First-principles data

Q: What does PET-OMAD-S (machine-learned potential) give for AgCuIn$_2$Se$_4$ (#82) (under +3% shear between [001] and [100])?
A: The strain energy is 1.651 meV atom⁻¹ and the shear stress τ is 0.698 GPa.